{"formula": "trigonal W2Cr3Ga", "sg": "No. 164", "case": "(10-12) surface", "xc": "r2SCAN meta-GGA", "work function [eV]": 3.86}
{"formula": "cubic YZrRh2", "sg": "No. 225", "case": "(311) surface", "xc": "r2SCAN meta-GGA", "work function [eV]": 3.08}